HSE06-D3(BJ)//r2SCAN+rVV10 gives the reaction Si2H6(g) → SiH3* + SiH3* (dissociative adsorption; SiH3 goes to the N atom and SiH3 to the Al atom) at two bonded surface atoms (bare Al and bare N) on clean (10$\bar{1}$0) AlN (1.23 nm² cell) (remark: its k-points omit Γ, so the gap may be too wide) a calculated gap of the thin slab with its surface states (before the step) of 4.17 eV, a highest occupied level of the slab (before the step, relative to vacuum) of -6.33 eV and a lowest unoccupied level of the slab (before the step, relative to vacuum) of -2.16 eV.
optB86b-vdW on r2SCAN geometries gives substitutional Sc on the Zr site in ZrN (Fm$\bar{3}$m, cubic) (rich limits set by the pure elements or spontaneous vacancies, ignoring other compounds) (remark: not checked against measurements) a solution energy (Zr-rich, Sc from bulk Sc) of -0.98 eV and a solution energy (N-rich, Sc from bulk Sc) of -3.79 eV.
r2SCAN+rVV10 on rev-vdW-DF2 geometries predicts that an ordered monolayer of the phosphonic acid C10H6F17O3P (R-PO(OH)2 → RPO3* + H2, R = 1H,1H,2H,2H-perfluorodecyl) on clean Ta(110) (remark: this kind of calculation missed its lab check) has a packing density with the lowest energy per molecule (out of 2.61, 3.26 and 3.72) of 3.26 molecules/nm².
r2SCAN-D4//ωB97X-D3(BJ) predicts that the product complex of the gas-phase protolysis MnCp2 + HCl → MnCpCl + CpH (sextet) (remark: not checked against measurements; a ground state's spin is unsure) has an enthalpy at 298 K relative to the separated reactants of -90.4 kJ/mol.
r2SCAN with HSE06 band edges predicts that substitutional vanadium on the B site in Al$_{7}$BN$_{8}$ (Cm, monoclinic) (an ordered alloy, in the growth that favours it most, with chemical potentials relative to the elements of -1.68 eV for V and -1.72 eV for B) (remark: the host itself is unstable; the chemical potentials are unsure; not checked against measurements) has a formation energy with Fermi level at valence band top (charge +2) of -4.80 eV, a formation energy with Fermi level at valence band top (charge +1) of -3.29 eV, a formation energy with Fermi level at valence band top (charge 0) of -1.05 eV, a formation energy with Fermi level at valence band top (charge -1) of 3.13 eV, a formation energy with Fermi level at valence band top (charge -2) of 8.54 eV and a formation energy with Fermi level in mid gap of -1.05 eV.
RPBE//rev-vdW-DF2 gives the reaction 2 Ni(iPr-dad)2(g) + 3/2 [Al(N(CH3)2)3]2(g) → Ni2Al3(s) + 9 CH3NCH2(g) + 8 CH3CCH(g) + 8 HCN(g) + 33/2 H2(g) (iPr-dad: 1,4-diisopropyl-1,4-diazabutadiene) (remark: this method missed its lab check, putting depositions too far uphill) an electronic reaction energy of 35.15 eV, a reaction free energy with each gas at 1 bar (200 °C) of 1.22 eV, a reaction free energy with each gas at 1 bar (300 °C) of -4.67 eV and a reaction free energy with each gas at 1 bar (400 °C) of -10.58 eV.
optB88-vdW//rev-vdW-DF2 gives the reaction Ti(N(CH3)2)3Cp(g) + SiCl4(g) + 8 H2(g) → TiSi(s) + 3 HCN(g) + 8 CH4(g) + 4 HCl(g) (remark: this method missed its lab check, putting depositions too far uphill) an electronic reaction energy of 1.91 eV, a reaction free energy with each gas at 1 bar (200 °C) of -1.84 eV, a reaction free energy with each gas at 1 bar (300 °C) of -2.70 eV and a reaction free energy with each gas at 1 bar (400 °C) of -3.52 eV.
DFT (PBEsol) predicts that in-plane migration of the substitutional Co plus Al-site vacancy pair along the Σ3 (111)[1$\bar{1}$0] symmetric tilt boundary of RhAl with the CsCl structure (remark: not checked against measurements) has a migration barrier (along [1-10]) of 2.07 eV, a migration barrier (along [11-2]) of 2.07 eV, a migration barrier in the easiest direction minus the bulk's of -0.68 eV and a migration barrier in the easiest direction minus the bulk's, plus the segregation energy of -1.76 eV.